Relaxed structures from a DFT study of a Si vacancy near the interface of pseudomorphic Ge on Si(001)

They can include metastable forms and reference structures, such as a clean host or a free molecule. Learned potentials proposed many of the starting structures, and made any amorphous part.

A periodic cell (Ge120Si119, charge -4), relaxed in r2SCAN:
239
Lattice="12.174 0 0 0 12.174 0 0 0 33.8162" pbc="T T T"
Ge 7.907 0.6 0.707
Ge 11.559 1.818 0.704
Ge 3.038 3.035 0.706
Ge 6.69 4.252 0.705
Ge 10.342 5.469 0.707
Ge 1.82 6.687 0.704
Ge 5.473 7.903 0.708
Ge 9.125 9.121 0.705
Ge 0.604 10.338 0.705
Ge 4.255 11.557 0.705
Ge 3.645 1.208 2.173
Ge 7.297 2.425 2.174
Ge 10.951 3.642 2.175
Ge 2.427 4.861 2.174
Ge 6.08 6.076 2.176
Ge 9.73 7.294 2.175
Ge 1.21 8.512 2.174
Ge 4.862 9.729 2.172
Ge 8.515 10.947 2.173
Ge 12.168 12.164 2.171
Ge 1.818 0.6 3.632
Ge 5.471 1.818 3.633
Ge 9.124 3.034 3.633
Ge 0.603 4.253 3.636
Ge 4.253 5.468 3.635
Ge 7.905 6.686 3.637
Ge 11.557 7.903 3.634
Ge 3.037 9.12 3.633
Ge 6.688 10.338 3.631
Ge 10.343 11.555 3.632
Ge 9.735 1.206 5.092
Ge 1.213 2.425 5.096
Ge 4.86 3.64 5.098
Ge 8.516 4.859 5.097
Ge 12.165 6.077 5.098
Ge 3.645 7.295 5.097
Ge 7.295 8.513 5.097
Ge 10.948 9.728 5.095
Ge 2.425 10.945 5.093
Ge 6.08 12.164 5.093
Ge 7.909 0.595 6.552
Ge 11.559 1.818 6.555
Ge 3.036 3.031 6.564
Ge 6.689 4.249 6.557
Ge 10.34 5.468 6.561
Ge 1.819 6.686 6.56
Ge 5.47 7.904 6.561
Ge 9.122 9.12 6.559
Ge 0.601 10.334 6.557
Ge 4.252 11.557 6.553
Ge 3.639 1.199 8.027
Ge 7.3 2.417 8.014
Ge 10.952 3.641 8.023
Ge 2.425 4.858 8.023
Ge 6.08 6.075 8.021
Ge 9.733 7.296 8.023
Ge 1.207 8.51 8.025
Ge 4.857 9.734 8.02
Ge 8.517 10.948 8.022
Ge 12.166 12.162 8.014
Ge 1.812 0.581 9.489
Ge 5.475 1.811 9.477
Ge 9.122 3.032 9.48
Ge 0.601 4.253 9.489
Ge 4.254 5.468 9.482
Ge 7.905 6.685 9.483
Ge 11.558 7.897 9.49
Ge 3.036 9.119 9.486
Ge 6.685 10.341 9.481
Ge 10.344 11.563 9.48
Ge 1.21 2.413 10.939
Ge 4.865 3.636 10.936
Ge 8.527 4.86 10.943
Ge 3.633 7.289 10.947
Ge 7.293 8.514 10.942
Ge 10.947 9.737 10.939
Ge 9.747 1.218 10.952
Ge 12.166 6.075 10.96
Ge 2.403 10.924 10.967
Ge 6.078 12.164 10.952
Ge 7.914 0.607 12.408
Ge 11.565 1.848 12.426
Ge 3.038 3.035 12.392
Ge 6.692 4.256 12.394
Ge 10.335 5.47 12.425
Ge 1.823 6.678 12.429
Ge 5.468 7.896 12.401
Ge 9.125 9.112 12.397
Ge 0.586 10.281 12.445
Ge 4.244 11.546 12.408
Ge 3.644 1.212 13.858
Ge 7.335 2.449 13.868
Ge 11.082 3.706 13.916
Ge 2.351 4.807 13.875
Ge 6.082 6.072 13.867
Ge 9.818 7.34 13.883
Ge 1.064 8.412 13.946
Ge 4.822 9.706 13.869
Ge 8.514 10.94 13.858
Ge 12.168 12.16 13.853
Ge 1.8 0.654 15.327
Ge 5.486 1.835 15.304
Ge 9.195 3.073 15.302
Ge 4.215 5.47 15.28
Ge 7.946 6.685 15.282
Ge 2.962 9.083 15.304
Ge 6.672 10.318 15.306
Ge 10.36 11.503 15.325
Ge 0.536 4.681 15.517
Ge 11.6 7.435 15.577
Ge 1.204 2.575 16.701
Ge 10.961 9.587 16.706
Ge 9.77 1.212 16.751
Ge 4.909 3.682 16.763
Ge 8.717 4.94 16.79
Ge 3.465 7.222 16.78
Ge 7.259 8.476 16.766
Ge 2.392 10.946 16.754
Ge 6.081 12.165 16.757
Si 7.926 0.607 18.145
Si 11.602 1.867 18.147
Si 6.794 4.29 18.126
Si 10.709 5.683 18.055
Ge 1.39 6.48 18.058
Si 5.377 7.864 18.128
Si 4.24 11.546 18.148
Si 3.052 3.046 18.156
Si 9.117 9.114 18.157
Si 0.557 10.312 18.153
Si 10.993 3.743 19.448
Si 12.168 0.003 19.485
Si 3.653 1.209 19.495
Si 7.327 2.447 19.491
Si 2.427 4.857 19.521
Si 6.087 6.077 19.495
Si 9.755 7.287 19.5
Si 1.17 8.463 19.482
Si 4.844 9.708 19.493
Si 8.512 10.947 19.498
Si 9.171 3.072 20.821
Si 3.005 9.098 20.836
Si 1.822 0.597 20.859
Si 5.487 1.825 20.85
Si 0.62 4.231 20.885
Si 4.262 5.459 20.858
Si 7.916 6.697 20.851
Si 11.545 7.932 20.889
Si 6.681 10.333 20.852
Si 10.345 11.567 20.857
Si 9.742 1.232 22.202
Si 1.213 2.411 22.24
Si 4.872 3.641 22.225
Si 8.521 4.866 22.21
Si 12.172 6.08 22.217
Si 3.65 7.292 22.213
Si 7.3 8.515 22.221
Si 10.945 9.75 22.241
Si 2.428 10.934 22.209
Si 6.083 12.167 22.213
Si 7.914 0.608 23.569
Si 11.559 1.81 23.592
Si 3.044 3.03 23.587
Si 6.701 4.247 23.579
Si 10.345 5.474 23.579
Si 1.825 6.684 23.58
Si 5.471 7.91 23.578
Si 9.12 9.131 23.591
Si 0.607 10.346 23.589
Si 4.255 11.556 23.575
Si 3.651 1.205 24.944
Si 7.305 2.424 24.944
Si 10.951 3.645 24.944
Si 2.433 4.86 24.945
Si 6.085 6.078 24.935
Si 9.735 7.297 24.944
Si 1.216 8.512 24.943
Si 4.864 9.733 24.943
Si 8.514 10.957 24.943
Si 12.169 12.164 24.957
Si 1.824 0.603 26.312
Si 5.476 1.815 26.306
Si 9.129 3.032 26.309
Si 0.605 4.253 26.307
Si 4.261 5.469 26.303
Si 7.908 6.688 26.304
Si 11.563 7.904 26.306
Si 3.039 9.125 26.307
Si 6.69 10.345 26.305
Si 10.341 11.553 26.312
Si 9.738 1.207 27.673
Si 1.214 2.428 27.671
Si 4.866 3.643 27.669
Si 8.516 4.86 27.667
Si 12.17 6.078 27.668
Si 3.65 7.296 27.666
Si 7.301 8.514 27.667
Si 10.951 9.727 27.671
Si 2.429 10.948 27.672
Si 6.082 12.166 27.672
Si 7.909 0.599 29.033
Si 11.563 1.817 29.033
Si 3.04 3.037 29.032
Si 6.692 4.251 29.031
Si 10.343 5.469 29.029
Si 1.824 6.687 29.029
Si 5.475 7.906 29.03
Si 9.125 9.119 29.032
Si 0.603 10.339 29.033
Si 4.256 11.558 29.033
Si 3.646 1.209 30.395
Si 7.3 2.425 30.395
Si 10.951 3.643 30.395
Si 2.43 4.862 30.395
Si 6.082 6.078 30.392
Si 9.734 7.293 30.395
Si 1.213 8.512 30.394
Si 4.864 9.73 30.395
Si 8.517 10.946 30.396
Si 12.169 12.164 30.398
Si 1.821 0.6 31.761
Si 5.473 1.817 31.759
Si 9.126 3.035 31.759
Si 0.603 4.253 31.759
Si 4.257 5.47 31.758
Si 7.908 6.686 31.759
Si 11.56 7.903 31.759
Si 3.039 9.121 31.759
Si 6.69 10.339 31.759
Si 10.342 11.556 31.761
Si 9.733 1.208 33.115
Si 1.212 2.426 33.115
Si 4.864 3.643 33.115
Si 8.516 4.86 33.116
Si 12.167 6.077 33.115
Si 3.647 7.295 33.116
Si 7.299 8.511 33.116
Si 10.951 9.729 33.114
Si 2.43 10.946 33.115
Si 6.081 12.165 33.116

A periodic cell (Ge120Si119, charge -4), relaxed in r2SCAN:
239
Lattice="12.174 0 0 0 12.174 0 0 0 33.8162" pbc="T T T"
Ge 7.902 0.614 0.704
Ge 11.555 1.831 0.704
Ge 3.032 3.05 0.705
Ge 6.684 4.267 0.706
Ge 10.336 5.485 0.703
Ge 1.814 6.702 0.705
Ge 5.467 7.919 0.705
Ge 9.119 9.136 0.706
Ge 0.597 10.354 0.704
Ge 4.25 11.57 0.707
Ge 12.161 0.005 2.174
Ge 3.639 1.222 2.172
Ge 7.292 2.44 2.173
Ge 10.945 3.657 2.171
Ge 2.422 4.876 2.173
Ge 6.074 6.093 2.173
Ge 9.728 7.309 2.174
Ge 1.204 8.528 2.173
Ge 4.857 9.743 2.175
Ge 8.507 10.961 2.174
Ge 1.814 0.613 3.632
Ge 5.465 1.831 3.631
Ge 9.12 3.048 3.631
Ge 0.595 4.267 3.631
Ge 4.248 5.485 3.633
Ge 7.901 6.701 3.632
Ge 11.554 7.919 3.635
Ge 3.029 9.135 3.635
Ge 6.682 10.353 3.636
Ge 10.334 11.569 3.633
Ge 6.072 0.006 5.097
Ge 9.725 1.221 5.094
Ge 1.202 2.438 5.093
Ge 4.857 3.657 5.093
Ge 8.512 4.872 5.091
Ge 12.164 6.092 5.095
Ge 3.637 7.307 5.098
Ge 7.293 8.525 5.097
Ge 10.942 9.744 5.097
Ge 2.421 10.962 5.097
Ge 7.899 0.613 6.558
Ge 11.552 1.826 6.556
Ge 3.029 3.05 6.553
Ge 6.686 4.261 6.551
Ge 10.337 5.485 6.554
Ge 1.813 6.697 6.564
Ge 5.466 7.915 6.557
Ge 9.117 9.134 6.561
Ge 0.596 10.353 6.559
Ge 4.247 11.571 6.561
Ge 12.158 0.003 8.024
Ge 3.635 1.227 8.02
Ge 7.294 2.441 8.022
Ge 10.944 3.655 8.014
Ge 2.417 4.866 8.026
Ge 6.077 6.084 8.014
Ge 9.73 7.307 8.023
Ge 1.202 8.525 8.022
Ge 4.857 9.742 8.02
Ge 8.51 10.963 8.023
Ge 1.813 0.612 9.485
Ge 5.462 1.834 9.481
Ge 9.121 3.056 9.48
Ge 0.589 4.247 9.488
Ge 4.253 5.478 9.476
Ge 7.899 6.698 9.479
Ge 11.553 7.92 9.489
Ge 3.031 9.135 9.482
Ge 6.682 10.352 9.483
Ge 10.335 11.564 9.489
Ge 6.071 0.007 10.941
Ge 9.724 1.23 10.939
Ge 12.162 6.079 10.939
Ge 3.643 7.303 10.935
Ge 7.305 8.527 10.942
Ge 2.411 10.956 10.946
Ge 1.181 2.417 10.966
Ge 4.856 3.657 10.952
Ge 8.525 4.884 10.951
Ge 10.944 9.742 10.96
Ge 7.902 0.604 12.396
Ge 11.538 1.774 12.444
Ge 3.022 3.039 12.408
Ge 6.691 4.274 12.408
Ge 10.342 5.515 12.426
Ge 1.816 6.702 12.391
Ge 5.469 7.923 12.394
Ge 9.113 9.137 12.424
Ge 0.601 10.346 12.428
Ge 4.245 11.562 12.401
Ge 3.599 1.199 13.868
Ge 7.292 2.433 13.857
Ge 10.946 3.653 13.852
Ge 2.421 4.879 13.857
Ge 6.113 6.116 13.867
Ge 9.859 7.374 13.915
Ge 1.129 8.474 13.873
Ge 4.86 9.739 13.867
Ge 8.594 11.006 13.881
Ge 12.015 12.078 13.945
Ge 1.739 0.576 15.303
Ge 5.45 1.811 15.306
Ge 9.138 2.996 15.325
Ge 0.577 4.322 15.327
Ge 4.264 5.503 15.304
Ge 7.973 6.741 15.302
Ge 2.992 9.138 15.279
Ge 6.724 10.351 15.282
Ge 11.488 8.351 15.515
Ge 10.375 11.101 15.575
Ge 9.74 1.079 16.706
Ge 8.548 4.879 16.75
Ge 12.154 6.245 16.701
Ge 1.17 2.44 16.753
Ge 4.859 3.659 16.756
Ge 3.686 7.349 16.763
Ge 7.495 8.607 16.791
Ge 2.242 10.889 16.781
Ge 6.037 12.143 16.765
Si 3.018 3.04 18.147
Si 6.703 4.276 18.145
Si 10.379 5.535 18.147
Si 5.571 7.959 18.125
Si 9.487 9.352 18.053
Ge 0.168 10.145 18.057
Si 4.155 11.532 18.128
Si 7.895 0.609 18.157
Si 11.509 1.806 18.153
Si 1.829 6.714 18.156
Si 9.77 7.412 19.447
Si 3.621 1.202 19.493
Si 7.289 2.441 19.497
Si 10.946 3.671 19.485
Si 2.431 4.877 19.494
Si 6.104 6.115 19.491
Si 1.205 8.525 19.522
Si 4.864 9.745 19.495
Si 8.533 10.955 19.5
Si 12.123 12.13 19.481
Si 1.782 0.592 20.836
Si 4.264 5.493 20.849
Si 7.949 6.74 20.82
Si 5.458 1.828 20.852
Si 9.122 3.061 20.857
Si 0.6 4.265 20.858
Si 11.571 7.899 20.885
Si 3.04 9.127 20.858
Si 6.693 10.365 20.851
Si 10.323 11.6 20.889
Si 6.077 0.009 22.22
Si 9.722 1.244 22.241
Si 1.206 2.428 22.209
Si 4.86 3.661 22.212
Si 8.519 4.901 22.201
Si 12.164 6.079 22.24
Si 3.65 7.309 22.224
Si 7.299 8.535 22.21
Si 10.95 9.749 22.217
Si 2.427 10.96 22.212
Si 7.897 0.625 23.59
Si 11.558 1.84 23.588
Si 3.032 3.05 23.574
Si 6.692 4.277 23.568
Si 10.336 5.479 23.591
Si 1.821 6.698 23.586
Si 5.479 7.916 23.579
Si 9.123 9.143 23.578
Si 0.602 10.352 23.58
Si 4.249 11.578 23.578
Si 12.167 0.006 24.942
Si 3.641 1.227 24.942
Si 7.291 2.451 24.942
Si 2.428 4.873 24.944
Si 6.082 6.092 24.944
Si 9.728 7.313 24.943
Si 1.211 8.528 24.944
Si 4.862 9.747 24.935
Si 8.512 10.966 24.943
Si 10.947 3.658 24.956
Si 1.816 0.619 26.306
Si 5.468 1.839 26.305
Si 9.119 3.047 26.311
Si 0.602 4.272 26.311
Si 4.254 5.483 26.305
Si 7.907 6.7 26.308
Si 11.556 7.921 26.306
Si 3.038 9.137 26.303
Si 6.685 10.356 26.303
Si 10.34 11.572 26.306
Si 6.078 0.009 27.666
Si 9.728 1.221 27.67
Si 1.206 2.442 27.672
Si 4.859 3.66 27.671
Si 8.515 4.875 27.672
Si 12.165 6.096 27.67
Si 3.643 7.311 27.668
Si 7.293 8.528 27.666
Si 10.947 9.746 27.668
Si 2.427 10.964 27.665
Si 7.902 0.613 29.032
Si 11.554 1.833 29.032
Si 3.033 3.052 29.032
Si 6.687 4.266 29.033
Si 10.34 5.485 29.033
Si 1.817 6.705 29.032
Si 5.469 7.919 29.03
Si 9.12 9.137 29.029
Si 0.601 10.355 29.028
Si 4.252 11.574 29.029
Si 12.164 0.006 30.394
Si 3.641 1.224 30.394
Si 7.294 2.44 30.395
Si 10.946 3.658 30.398
Si 2.423 4.877 30.395
Si 6.077 6.093 30.394
Si 9.728 7.311 30.394
Si 1.207 8.53 30.395
Si 4.859 9.746 30.391
Si 8.511 10.961 30.395
Si 1.816 0.615 31.759
Si 5.467 1.832 31.758
Si 9.119 3.05 31.761
Si 0.598 4.268 31.76
Si 4.25 5.485 31.759
Si 7.903 6.703 31.759
Si 11.554 7.921 31.759
Si 3.033 9.138 31.757
Si 6.685 10.353 31.758
Si 10.337 11.571 31.758
Si 6.075 0.004 33.115
Si 9.728 1.222 33.114
Si 1.207 2.44 33.114
Si 4.858 3.658 33.115
Si 8.51 4.875 33.115
Si 12.162 6.094 33.114
Si 3.641 7.31 33.115
Si 7.293 8.527 33.115
Si 10.944 9.745 33.115
Si 2.424 10.962 33.115

A periodic cell (Ge120Si119, charge -3, net moment 1 μB), relaxed in r2SCAN:
239
Lattice="12.174 0 0 0 12.174 0 0 0 33.8162" pbc="T T T"
Ge 7.909 0.617 0.708
Ge 11.56 1.835 0.707
Ge 3.039 3.052 0.707
Ge 6.692 4.269 0.708
Ge 10.345 5.487 0.709
Ge 1.823 6.704 0.709
Ge 5.476 7.921 0.708
Ge 9.127 9.14 0.708
Ge 0.605 10.356 0.708
Ge 4.256 11.573 0.708
Ge 12.17 0.007 2.176
Ge 3.648 1.223 2.176
Ge 7.301 2.441 2.177
Ge 10.954 3.659 2.178
Ge 2.433 4.875 2.177
Ge 6.085 6.093 2.178
Ge 9.737 7.311 2.178
Ge 1.214 8.528 2.178
Ge 4.865 9.744 2.177
Ge 8.518 10.963 2.178
Ge 1.824 0.607 3.637
Ge 5.477 1.824 3.637
Ge 9.129 3.043 3.638
Ge 0.611 4.258 3.639
Ge 4.261 5.477 3.639
Ge 7.914 6.695 3.639
Ge 11.565 7.911 3.64
Ge 3.042 9.127 3.64
Ge 6.693 10.345 3.639
Ge 10.347 11.564 3.638
Ge 9.74 1.215 5.101
Ge 1.221 2.43 5.104
Ge 4.871 3.648 5.103
Ge 8.524 4.866 5.103
Ge 0.003 6.081 5.102
Ge 3.652 7.299 5.105
Ge 7.302 8.516 5.104
Ge 10.956 9.736 5.102
Ge 2.432 10.953 5.101
Ge 6.085 12.169 5.101
Ge 7.915 0.597 6.561
Ge 11.568 1.815 6.564
Ge 3.05 3.029 6.57
Ge 6.7 4.251 6.566
Ge 10.355 5.464 6.566
Ge 1.829 6.681 6.571
Ge 5.479 7.899 6.571
Ge 9.132 9.121 6.564
Ge 0.61 10.336 6.567
Ge 4.26 11.555 6.565
Ge 3.661 1.202 8.038
Ge 7.311 2.42 8.027
Ge 10.963 3.636 8.034
Ge 2.438 4.85 8.037
Ge 6.085 6.068 8.037
Ge 9.746 7.291 8.024
Ge 1.22 8.508 8.033
Ge 4.868 9.727 8.029
Ge 8.526 10.946 8.028
Ge 0.003 12.162 8.029
Ge 1.83 0.587 9.494
Ge 5.495 1.805 9.499
Ge 9.139 3.014 9.493
Ge 0.615 4.235 9.504
Ge 4.262 5.447 9.506
Ge 7.923 6.676 9.484
Ge 11.568 7.895 9.494
Ge 3.048 9.11 9.496
Ge 6.697 10.335 9.486
Ge 10.354 11.545 9.493
Ge 8.525 4.844 10.945
Ge 7.311 8.504 10.938
Ge 9.754 1.19 10.968
Ge 1.221 2.403 10.972
Ge 4.867 3.612 10.976
Ge 0.006 6.066 10.959
Ge 3.651 7.278 10.961
Ge 10.968 9.722 10.96
Ge 2.437 10.936 10.96
Ge 6.113 12.155 10.967
Ge 7.948 0.564 12.447
Ge 11.58 1.775 12.447
Ge 3.043 2.985 12.45
Ge 6.707 4.234 12.417
Ge 10.348 5.446 12.41
Ge 1.824 6.68 12.431
Ge 5.491 7.893 12.402
Ge 9.13 9.112 12.407
Ge 0.62 10.316 12.432
Ge 4.272 11.554 12.408
Ge 3.624 1.143 13.932
Ge 7.321 2.407 13.882
Ge 10.967 3.622 13.877
Ge 2.431 4.834 13.88
Ge 6.088 6.066 13.869
Ge 9.746 7.282 13.855
Ge 1.225 8.498 13.912
Ge 4.877 9.722 13.85
Ge 8.591 10.915 13.928
Ge 0.019 12.121 13.932
Ge 5.48 1.812 15.325
Ge 9.157 2.991 15.347
Ge 0.615 4.211 15.349
Ge 4.254 5.478 15.326
Ge 7.918 6.683 15.319
Ge 11.524 7.931 15.342
Ge 3.058 9.196 15.34
Ge 6.699 10.339 15.31
Ge 10.441 11.411 15.449
Ge 1.84 0.443 15.454
Ge 9.796 1.145 16.803
Ge 1.226 2.362 16.805
Ge 4.861 3.65 16.778
Ge 8.539 4.848 16.78
Ge 0.014 6.084 16.765
Ge 3.618 7.322 16.759
Ge 7.296 8.518 16.779
Ge 6.096 12.168 16.785
Ge 11.237 9.659 17.048
Ge 2.253 10.741 17.057
Si 9.16 9.111 18.129
Si 4.228 11.594 18.138
Si 7.932 0.592 18.179
Si 11.643 1.618 18.236
Si 3.011 3.126 18.186
Si 6.691 4.272 18.172
Si 10.377 5.436 18.177
Si 1.724 6.981 18.169
Si 5.444 7.948 18.164
Si 0.986 9.225 19.114
Si 3.629 1.258 19.517
Si 7.305 2.436 19.517
Si 10.994 3.558 19.504
Si 2.374 5.04 19.468
Si 6.069 6.119 19.509
Si 9.737 7.299 19.518
Si 4.854 9.799 19.523
Si 8.547 10.931 19.522
Si 0.117 11.836 19.554
Si 11.613 8.09 20.717
Si 2.896 9.255 20.723
Si 0.601 4.323 20.85
Si 1.801 0.641 20.883
Si 5.46 1.859 20.869
Si 9.134 3.056 20.87
Si 4.218 5.544 20.85
Si 7.902 6.715 20.868
Si 6.696 10.372 20.869
Si 10.364 11.585 20.887
Si 12.165 6.216 22.123
Si 3.573 7.42 22.131
Si 6.081 0.029 22.229
Si 9.73 1.237 22.232
Si 1.214 2.493 22.215
Si 4.846 3.705 22.21
Si 8.515 4.894 22.219
Si 7.29 8.546 22.229
Si 10.922 9.754 22.236
Si 2.446 11.005 22.234
Si 10.36 5.554 23.532
Si 1.804 6.751 23.538
Si 5.42 7.964 23.536
Si 7.902 0.643 23.591
Si 11.562 1.872 23.575
Si 3.034 3.086 23.584
Si 6.679 4.298 23.574
Si 9.108 9.154 23.6
Si 0.597 10.385 23.57
Si 4.26 11.6 23.599
Si 12.166 0.037 24.935
Si 3.646 1.258 24.947
Si 7.286 2.473 24.943
Si 10.954 3.715 24.912
Si 2.418 4.926 24.919
Si 6.052 6.136 24.914
Si 9.724 7.331 24.946
Si 1.204 8.559 24.932
Si 4.861 9.769 24.947
Si 8.506 10.987 24.952
Si 1.816 0.642 26.303
Si 5.467 1.862 26.313
Si 9.126 3.091 26.284
Si 0.6 4.303 26.291
Si 4.243 5.516 26.294
Si 7.886 6.726 26.291
Si 11.556 7.944 26.301
Si 3.03 9.159 26.302
Si 6.684 10.374 26.313
Si 10.34 11.6 26.302
Si 6.074 0.029 27.67
Si 9.73 1.258 27.653
Si 1.206 2.471 27.658
Si 4.853 3.69 27.664
Si 8.502 4.902 27.658
Si 12.164 6.118 27.664
Si 3.642 7.335 27.667
Si 7.296 8.547 27.669
Si 10.948 9.77 27.664
Si 2.424 10.986 27.665
Si 7.907 0.638 29.023
Si 11.556 1.856 29.022
Si 3.031 3.072 29.027
Si 6.683 4.287 29.028
Si 10.334 5.506 29.022
Si 1.817 6.72 29.029
Si 5.47 7.937 29.031
Si 9.125 9.154 29.028
Si 0.601 10.373 29.029
Si 4.25 11.59 29.031
Si 12.164 0.026 30.389
Si 3.641 1.242 30.392
Si 7.293 2.458 30.391
Si 10.944 3.678 30.389
Si 2.425 4.893 30.395
Si 6.079 6.11 30.396
Si 9.732 7.327 30.394
Si 1.21 8.545 30.394
Si 4.862 9.762 30.395
Si 8.515 10.982 30.389
Si 1.817 0.627 31.757
Si 5.47 1.843 31.758
Si 9.122 3.062 31.757
Si 0.599 4.279 31.757
Si 4.254 5.495 31.759
Si 7.907 6.714 31.759
Si 11.56 7.93 31.759
Si 3.038 9.147 31.76
Si 6.691 10.367 31.756
Si 10.342 11.584 31.757
Si 6.081 0.015 33.116
Si 9.732 1.233 33.115
Si 1.209 2.451 33.115
Si 4.863 3.666 33.117
Si 8.516 4.885 33.117
Si 12.168 6.102 33.117
Si 3.647 7.319 33.117
Si 7.299 8.538 33.116
Si 10.951 9.755 33.115
Si 2.428 10.972 33.115
